Relaxed structures from a DFT study of Li on Zn's site at the S core of the 30° Shockley partial in ZnS (F-43m)

They can include metastable forms and reference structures, such as a clean host or a free molecule. Learned potentials proposed many of the starting structures, and made any amorphous part.

The defect in the dipole's cell (LiS288Zn287, charge +2, net moment 1 μB), relaxed in r2SCAN:
576
Lattice="20.4859 -18.6917 0.9476 19.2474 18.6917 -1.1336 0 0 15.2456" pbc="T T T"
Zn 12.669 9.693 -0.46
Zn 25.892 9.755 -0.53
S 12.693 12.046 -0.46
S 25.887 12.07 -0.492
S 21.546 5.833 -0.362
Zn 17.106 6.585 -0.36
Zn 23.726 6.636 -0.424
S 17.097 8.923 -0.398
S 23.706 8.956 -0.444
Zn 19.298 9.712 -0.394
S 19.314 12.046 -0.378
Zn 14.912 12.806 -0.388
Zn 21.514 12.845 -0.409
Zn 21.608 3.508 -0.276
S 21.559 15.177 -0.345
Zn 17.183 15.94 -0.302
S 24.021 -0.398 -0.067
Zn 19.604 0.389 -0.09
Zn 26.152 0.444 -0.102
Zn 12.986 0.386 0.048
S 22.008 -3.5 0.103
Zn 17.564 -2.73 0.102
Zn 24.203 -2.736 0.119
S 15.379 -3.514 0.179
S 28.752 -3.437 0.22
Zn 15.445 -5.843 0.256
Zn 28.739 -5.822 0.308
S 13.255 -6.631 0.355
Zn 8.837 -5.864 0.548
Zn 11.009 -2.806 0.457
Zn 30.993 -2.773 0.54
S 8.827 -3.555 0.622
S 35.446 -3.54 0.627
Zn 4.512 -2.703 0.728
S 11.002 -0.536 0.793
S 4.607 -0.37 0.839
S 31.182 -0.395 0.808
S 37.784 -0.41 0.76
Zn 8.898 0.412 0.8
Zn 35.614 0.383 0.804
Zn 2.434 0.415 0.904
S 35.752 2.713 0.983
Zn 4.832 3.527 1.068
Zn 31.47 3.607 1.112
S 9.285 2.714 1.168
S 31.445 5.904 1.181
Zn 7.108 6.626 1.231
Zn 29.256 0.633 1.316
S 29.254 2.878 1.347
Zn 11.537 3.401 1.437
S 11.553 5.768 1.408
Zn 27.013 6.683 1.354
S 27.004 8.989 1.366
Zn 24.797 12.86 1.423
S 24.845 5.857 1.48
Zn 13.761 6.558 1.493
Zn 20.429 6.611 1.541
S 13.774 8.909 1.453
S 20.408 8.94 1.51
Zn 15.983 9.688 1.504
Zn 22.6 9.736 1.467
S 16.009 12.032 1.517
S 22.605 12.062 1.491
Zn 18.218 12.82 1.532
S 16.115 2.71 1.608
S 22.725 2.718 1.639
Zn 18.305 3.497 1.636
Zn 24.879 3.542 1.558
S 18.236 5.825 1.552
S 18.27 15.159 1.596
Zn 20.481 15.965 1.572
S 20.712 -0.398 1.837
S 27.326 -0.379 1.829
Zn 16.368 0.393 1.84
Zn 22.884 0.396 1.818
S 14.223 -0.42 1.911
S 23.092 -15.942 2.017
S 18.677 -3.502 2.017
S 25.359 -3.482 2.041
Zn 20.869 -2.729 1.992
Zn 18.714 -15.176 2.058
S 18.768 -12.844 2.129
S 25.375 -12.823 2.108
Zn 20.975 -12.055 2.099
S 20.991 -9.718 2.123
Zn 23.197 -8.944 2.125
S 23.19 -6.599 2.094
Zn 18.747 -5.836 2.099
Zn 25.393 -5.836 2.128
Zn 14.29 -2.744 2.099
Zn 27.569 -2.747 2.089
Zn 14.408 -12.029 2.214
S 27.619 -9.713 2.187
Zn 16.585 -8.939 2.173
S 16.549 -6.61 2.162
S 29.851 -6.601 2.232
S 14.382 -9.711 2.257
Zn 29.836 -8.969 2.28
Zn 12.162 -5.933 2.294
S 12.157 -3.636 2.293
Zn 9.96 -8.953 2.389
S 9.949 -6.642 2.434
Zn 32.076 -5.877 2.389
S 32.114 -3.516 2.449
Zn 34.355 -2.768 2.534
Zn 7.765 -2.71 2.538
S 5.574 -3.508 2.626
S 7.805 -0.383 2.696
S 34.487 -0.42 2.697
Zn 32.357 0.43 2.736
Zn 38.898 0.392 2.672
S 1.346 -0.389 2.813
Zn 5.66 0.429 2.767
Zn 34.7 3.524 2.896
S 32.484 2.74 3.001
S 5.919 2.755 2.988
Zn 8.16 3.498 3.051
S 8.21 5.841 3.147
Zn 30.347 6.675 3.103
S 28.139 5.928 3.248
Zn 28.116 3.64 3.265
Zn 10.439 6.563 3.296
S 10.454 8.925 3.253
Zn 25.892 9.755 3.282
S 25.888 12.072 3.318
S 12.759 2.675 3.392
S 14.903 5.809 3.412
Zn 17.107 6.588 3.45
Zn 23.725 6.635 3.388
S 17.096 8.924 3.414
S 23.706 8.956 3.368
Zn 12.667 9.686 3.351
Zn 19.297 9.712 3.417
S 12.692 12.04 3.351
S 19.313 12.046 3.435
Zn 14.91 12.802 3.422
Zn 21.512 12.844 3.405
S 26.003 2.749 3.467
Zn 14.959 3.475 3.486
Zn 21.606 3.508 3.537
S 21.545 5.833 3.45
S 21.559 15.176 3.471
Zn 17.181 15.939 3.506
S 19.428 2.713 3.558
S 24.021 -0.399 3.735
Zn 19.607 0.39 3.739
Zn 26.151 0.443 3.705
S 11.009 -0.558 3.807
S 17.429 -0.4 3.779
Zn 13.086 0.384 3.772
Zn 22.003 -15.167 3.929
S 22.006 -3.501 3.904
Zn 17.572 -2.728 3.923
Zn 24.201 -2.737 3.927
S 19.79 -15.964 3.957
S 22.065 -12.83 4.002
Zn 17.685 -12.057 4.04
Zn 24.278 -12.053 4.015
S 24.304 -9.708 4.035
Zn 19.887 -8.946 4.027
S 19.865 -6.611 4.001
S 26.524 -6.582 4.046
Zn 22.064 -5.84 3.991
S 15.387 -3.513 4.017
S 28.751 -3.438 4.032
S 15.479 -12.845 4.104
S 17.685 -9.727 4.068
Zn 26.514 -8.939 4.084
Zn 15.446 -5.843 4.076
Zn 28.738 -5.823 4.12
Zn 13.284 -8.955 4.183
S 13.259 -6.636 4.214
Zn 11.025 -2.82 4.166
S 11.078 -9.709 4.282
Zn 8.839 -5.868 4.348
S 8.838 -3.552 4.413
S 35.445 -3.543 4.437
Zn 30.992 -2.773 4.352
Zn 4.512 -2.712 4.55
Zn 9.034 0.41 4.54
S 31.181 -0.396 4.62
S 37.78 -0.411 4.565
Zn 35.611 0.386 4.612
S 4.622 -0.379 4.688
Zn 2.441 0.41 4.736
S 35.75 2.715 4.794
Zn 4.825 3.523 4.9
Zn 31.468 3.6 4.924
S 9.307 2.703 4.967
S 31.444 5.897 4.993
Zn 7.105 6.622 5.046
Zn 29.254 0.628 5.128
S 29.252 2.874 5.159
Zn 11.555 3.395 5.236
S 11.556 5.758 5.224
Zn 27.017 6.686 5.165
S 27.01 8.994 5.176
Zn 24.803 12.864 5.236
S 24.848 5.86 5.29
Zn 13.763 6.553 5.306
S 13.772 8.903 5.265
S 20.405 8.937 5.322
Zn 15.98 9.685 5.316
Zn 22.597 9.736 5.279
S 16.005 12.028 5.328
S 22.608 12.064 5.303
Zn 18.213 12.817 5.343
S 16.094 2.697 5.423
S 22.731 2.72 5.449
Zn 18.293 3.484 5.45
Zn 24.884 3.545 5.368
S 18.228 5.815 5.363
Zn 20.422 6.607 5.353
S 18.261 15.155 5.406
Zn 20.469 15.96 5.383
S 20.741 -0.402 5.643
S 27.32 -0.38 5.64
Zn 22.905 0.399 5.627
Zn 16.289 0.377 5.663
S 23.09 -15.947 5.834
S 18.698 -3.513 5.824
Zn 20.885 -2.733 5.802
S 14.089 -0.414 5.769
Zn 18.712 -15.174 5.868
S 18.764 -12.842 5.94
S 25.373 -12.828 5.925
Zn 20.971 -12.053 5.91
S 20.987 -9.716 5.934
Zn 23.193 -8.942 5.936
S 23.185 -6.597 5.905
Zn 18.759 -5.844 5.908
Zn 25.389 -5.836 5.94
S 25.355 -3.482 5.852
Zn 14.28 -2.739 5.916
Zn 27.565 -2.748 5.9
Zn 14.412 -12.053 6.023
S 27.618 -9.718 5.998
Zn 16.594 -8.953 5.981
S 16.566 -6.627 5.967
S 29.85 -6.605 6.042
S 14.397 -9.74 6.063
Zn 29.835 -8.972 6.091
Zn 12.138 -5.847 6.115
S 12.086 -3.501 6.13
Zn 9.968 -8.945 6.199
S 9.949 -6.628 6.244
Zn 32.076 -5.879 6.199
S 32.114 -3.517 6.26
Zn 34.356 -2.769 6.345
Zn 7.803 -2.732 6.347
S 5.598 -3.5 6.442
S 7.993 -0.396 6.474
S 34.489 -0.421 6.508
Zn 32.358 0.429 6.548
Zn 38.881 0.395 6.48
S 1.322 -0.394 6.618
Zn 5.775 0.401 6.58
Zn 34.7 3.523 6.711
S 5.946 2.735 6.798
S 32.484 2.739 6.814
Zn 8.178 3.492 6.871
Zn 30.345 6.671 6.913
S 8.215 5.835 6.954
Zn 28.115 3.638 7.077
S 28.137 5.926 7.06
Zn 10.44 6.563 7.109
S 10.454 8.923 7.063
Zn 25.891 9.749 7.091
S 25.885 12.064 7.132
S 12.716 2.619 7.228
S 14.89 5.784 7.226
Zn 23.726 6.634 7.198
S 17.09 8.914 7.225
S 23.704 8.954 7.178
Zn 12.666 9.686 7.163
Zn 19.291 9.706 7.228
S 12.691 12.039 7.162
S 19.308 12.041 7.245
Zn 14.91 12.802 7.234
Zn 21.508 12.84 7.215
S 26.003 2.748 7.279
Zn 14.937 3.447 7.305
Zn 21.612 3.509 7.345
S 21.546 5.833 7.259
Zn 17.096 6.575 7.261
S 21.55 15.172 7.276
Zn 17.181 15.938 7.32
S 19.435 2.713 7.365
S 17.466 -0.409 7.543
Zn 19.635 0.391 7.529
Zn 26.152 0.443 7.52
S 24.021 -0.398 7.553
Zn 21.999 -15.165 7.744
S 22.007 -3.499 7.722
Zn 17.591 -2.737 7.722
Zn 24.202 -2.736 7.741
Zn 13.105 0.376 7.739
S 19.786 -15.963 7.768
S 22.062 -12.829 7.813
Zn 24.275 -12.051 7.829
S 24.302 -9.706 7.845
Zn 19.885 -8.946 7.843
S 19.864 -6.61 7.819
Zn 22.063 -5.839 7.806
S 15.413 -3.54 7.794
S 28.75 -3.438 7.842
S 15.478 -12.846 7.923
Zn 17.684 -12.057 7.855
S 17.683 -9.727 7.887
Zn 26.513 -8.94 7.896
S 26.523 -6.583 7.856
Zn 15.46 -5.868 7.876
Zn 28.737 -5.823 7.93
Zn 13.289 -8.983 7.971
S 13.273 -6.668 7.973
S 11.076 -9.712 8.093
Zn 11.027 -2.923 8.119
Zn 8.838 -5.89 8.167
S 8.829 -3.573 8.245
S 35.444 -3.544 8.249
Zn 30.992 -2.774 8.162
Zn 4.5 -2.707 8.357
S 4.604 -0.376 8.449
S 31.181 -0.396 8.431
S 37.782 -0.412 8.38
Zn 35.612 0.383 8.426
Zn 2.432 0.413 8.52
Zn 8.846 0.416 8.493
S 35.751 2.713 8.606
Zn 4.84 3.517 8.713
Zn 31.469 3.604 8.736
S 11.009 -0.591 8.778
S 9.288 2.699 8.794
S 31.444 5.901 8.805
Zn 29.256 0.631 8.94
Zn 7.11 6.615 8.86
S 29.253 2.876 8.971
S 11.55 5.759 9.035
Zn 27.014 6.68 8.977
S 27.002 8.986 8.989
Zn 24.787 12.843 9.049
Zn 11.544 3.399 9.082
S 24.845 5.857 9.102
Zn 13.759 6.553 9.12
S 13.772 8.903 9.076
S 20.404 8.937 9.133
Zn 15.981 9.685 9.128
Zn 22.596 9.728 9.091
S 16.007 12.029 9.139
S 22.595 12.053 9.115
S 16.12 2.709 9.23
Zn 24.881 3.542 9.18
S 18.235 5.825 9.173
Zn 20.429 6.61 9.163
Zn 18.215 12.818 9.155
S 18.266 15.157 9.218
Zn 20.476 15.964 9.196
S 22.728 2.719 9.262
Zn 18.313 3.5 9.257
Zn 22.893 0.397 9.443
S 14.322 -0.457 9.527
S 20.723 -0.396 9.465
S 27.324 -0.38 9.453
Zn 16.45 0.406 9.456
S 23.096 -15.945 9.641
S 18.688 -3.505 9.645
Zn 20.879 -2.728 9.617
Zn 18.712 -15.175 9.682
S 25.376 -12.831 9.73
Zn 20.972 -12.054 9.723
S 20.988 -9.717 9.746
Zn 23.194 -8.942 9.749
S 23.187 -6.598 9.717
Zn 18.753 -5.839 9.724
S 25.357 -3.482 9.664
Zn 14.351 -2.789 9.717
Zn 27.567 -2.748 9.712
S 18.765 -12.843 9.753
Zn 14.409 -12.039 9.839
S 27.619 -9.722 9.806
Zn 16.587 -8.947 9.798
S 16.556 -6.618 9.79
Zn 25.391 -5.836 9.751
S 14.385 -9.722 9.884
Zn 29.834 -8.971 9.902
S 29.849 -6.603 9.853
Zn 12.177 -6.013 9.914
S 12.225 -3.712 9.901
Zn 9.958 -8.96 10.015
Zn 32.075 -5.879 10.011
S 9.948 -6.647 10.061
S 32.113 -3.517 10.071
Zn 7.722 -2.724 10.146
Zn 34.355 -2.769 10.157
S 5.546 -3.532 10.25
S 7.763 -0.443 10.287
S 34.487 -0.421 10.32
Zn 38.896 0.392 10.292
S 1.343 -0.389 10.429
Zn 5.664 0.414 10.395
Zn 32.357 0.43 10.359
Zn 34.7 3.523 10.521
S 5.939 2.745 10.616
S 32.484 2.74 10.625
Zn 8.2 3.474 10.744
Zn 30.346 6.674 10.727
S 8.214 5.835 10.767
S 11.087 -0.589 10.888
Zn 28.116 3.64 10.889
S 28.138 5.928 10.872
Zn 10.436 6.568 10.925
S 10.455 8.93 10.872
Zn 25.896 9.76 10.906
S 25.895 12.077 10.941
S 12.768 2.673 11.023
S 14.908 5.811 11.035
Zn 23.728 6.637 11.011
S 17.097 8.925 11.037
S 23.709 8.958 10.991
Zn 12.668 9.688 10.974
Zn 19.298 9.712 11.04
S 12.692 12.042 10.973
Zn 14.911 12.804 11.045
Zn 21.51 12.843 11.029
S 26.003 2.749 11.091
Zn 14.966 3.48 11.113
S 21.547 5.835 11.072
Zn 17.112 6.59 11.073
S 19.311 12.046 11.058
S 21.552 15.174 11.094
Zn 17.182 15.94 11.13
S 19.432 2.716 11.18
Zn 21.611 3.51 11.16
Zn 13.169 0.391 11.34
Zn 26.153 0.444 11.33
S 17.448 -0.398 11.412
S 24.021 -0.398 11.363
Zn 19.624 0.394 11.37
S 22.007 -3.499 11.533
S 19.789 -15.964 11.579
Zn 22.003 -15.167 11.552
S 22.066 -12.83 11.623
Zn 24.28 -12.055 11.638
S 19.865 -6.61 11.629
Zn 22.064 -5.839 11.616
Zn 17.591 -2.727 11.552
Zn 24.203 -2.736 11.552
S 15.479 -12.846 11.732
Zn 17.684 -12.056 11.666
S 17.684 -9.727 11.697
S 24.304 -9.708 11.655
Zn 19.886 -8.946 11.653
Zn 26.515 -8.941 11.704
S 26.524 -6.583 11.667
Zn 15.455 -5.853 11.704
Zn 28.738 -5.823 11.741
S 15.409 -3.522 11.652
S 28.751 -3.438 11.654
Zn 11.033 -2.876 11.694
Zn 13.289 -8.969 11.813
S 13.269 -6.652 11.847
S 11.078 -9.709 11.908
Zn 8.842 -5.838 11.977
S 8.839 -3.519 12.028
Zn 30.993 -2.773 11.974
S 35.445 -3.542 12.059
Li 9.005 0.41 12.119
Zn 4.504 -2.706 12.178
S 31.181 -0.395 12.244
S 37.782 -0.41 12.188
Zn 35.613 0.385 12.235
S 4.603 -0.378 12.309
Zn 2.434 0.412 12.355
S 35.75 2.715 12.417
Zn 4.834 3.518 12.521
Zn 31.469 3.602 12.548
S 9.352 2.724 12.623
S 31.445 5.899 12.617
Zn 7.112 6.622 12.666
Zn 29.255 0.63 12.753
S 29.253 2.876 12.783
S 11.575 5.795 12.842
Zn 27.018 6.691 12.788
S 27.012 8.998 12.8
Zn 11.541 3.433 12.872
S 24.849 5.862 12.913
Zn 13.776 6.573 12.931
S 13.78 8.92 12.888
S 20.408 8.939 12.944
Zn 15.988 9.694 12.94
Zn 22.6 9.737 12.901
S 22.61 12.065 12.925
Zn 24.804 12.868 12.858
S 16.099 2.705 13.046
Zn 24.884 3.547 12.992
S 18.232 5.819 12.986
Zn 20.426 6.609 12.976
S 16.009 12.036 12.951
Zn 18.217 12.821 12.967
S 18.264 15.158 13.03
Zn 20.472 15.963 13.008
S 22.731 2.721 13.073
Zn 18.297 3.487 13.073
S 14.059 -0.401 13.346
S 20.738 -0.4 13.278
S 27.322 -0.379 13.265
Zn 16.27 0.385 13.278
Zn 22.903 0.4 13.255
Zn 20.884 -2.731 13.431
S 23.091 -15.944 13.455
Zn 18.713 -15.174 13.491
S 25.377 -12.828 13.544
Zn 20.974 -12.054 13.533
S 23.187 -6.597 13.528
Zn 18.758 -5.841 13.536
S 18.696 -3.509 13.46
S 25.356 -3.482 13.476
Zn 14.262 -2.732 13.527
Zn 27.567 -2.747 13.523
S 18.766 -12.842 13.564
S 20.989 -9.716 13.557
S 27.62 -9.715 13.617
Zn 16.594 -8.948 13.611
Zn 23.195 -8.942 13.558
S 16.565 -6.622 13.603
Zn 25.391 -5.836 13.562
Zn 14.412 -12.049 13.652
S 14.397 -9.736 13.699
Zn 29.836 -8.968 13.713
S 29.851 -6.601 13.664
Zn 12.13 -5.82 13.726
S 12.066 -3.474 13.697
Zn 9.967 -8.931 13.822
Zn 32.077 -5.877 13.822
S 9.947 -6.614 13.867
S 32.115 -3.515 13.882
Zn 34.357 -2.768 13.968
Zn 7.79 -2.666 13.993
S 5.598 -3.502 14.059
S 7.933 -0.374 14.102
S 34.491 -0.42 14.131
Zn 38.883 0.395 14.105
S 1.325 -0.391 14.245
Zn 5.777 0.405 14.202
Zn 32.36 0.43 14.171
Zn 34.701 3.525 14.335
S 5.949 2.749 14.421
S 32.485 2.741 14.437
Zn 8.201 3.503 14.463
Zn 30.346 6.679 14.535
S 8.216 5.855 14.582
Zn 28.115 3.642 14.7
S 28.139 5.93 14.683
Zn 10.441 6.573 14.726
S 10.457 8.936 14.686
S 12.738 2.67 14.834
S 14.903 5.803 14.848
S 26.003 2.75 14.903
Zn 14.943 3.465 14.931
S 19.43 2.713 14.989
S 17.426 -0.402 15.172
S 19.786 -15.963 15.39
Zn 21.999 -15.165 15.362
S 22.066 -12.828 15.434
Zn 24.279 -12.05 15.446
S 19.865 -6.61 15.445
Zn 22.065 -5.84 15.43
S 15.48 -12.845 15.549
Zn 17.686 -12.056 15.478
S 17.686 -9.726 15.512
S 24.305 -9.705 15.466
Zn 19.888 -8.945 15.466
Zn 26.516 -8.939 15.516
S 26.526 -6.582 15.478
Zn 13.282 -8.95 15.597
S 11.076 -9.704 15.713
